Simulation summary

When Sn2SrTeSe2 in No. 164 is calculated with r2SCAN+rVV10, the energy above the convex hull of competing phases is 60 meV per atom.
We ran r2SCAN+rVV10 on ordered Hg0.25Cd0.75 in No. 164 (remark: with spin-orbit coupling) and found that its energy above the convex hull of competing phases is 40 meV per atom.